Calculated properties

PBEsol+SOC gives InAg4Sn [C2/m] (in the AuAg4Sn lattice) a computed bandgap energy of 0.00 eV.